InAg$_{9}$Ca$_{2}$ [R-3m, rhombohedral] | r²SCAN | mean Bader basin volume (Ca): 14.9 Å³ | mean Bader basin volume (Ag): 21.4 Å³ | mean Bader basin volume (In): 27.6 Å³
Fr$_{2}$PoBr$_{4}$Cl$_{2}$ [I4/mmm, tetragonal] | r2SCAN+rVV10 | mean Bader basin volume (Fr): 42.1 Å³ | mean Bader basin volume (Po): 19.7 Å³ | mean Bader basin volume (Br): 38.1 Å³ | mean Bader basin volume (Cl): 33.6 Å³
Ru$_{8}$ScY$_{3}$ [R3m, rhombohedral] | r²SCAN | mean Bader basin volume (Y): 14.2 Å³ | mean Bader basin volume (Sc): 11.1 Å³ | mean Bader basin volume (Ru): 19.2 Å³
ZrCa$_{2}$Se$_{4}$ [Pbam, orthorhombic] | r2SCAN+rVV10 | mean Bader basin volume (Ca): 14.1 Å³ | mean Bader basin volume (Zr): 13.6 Å³ | mean Bader basin volume (Se): 34.5 Å³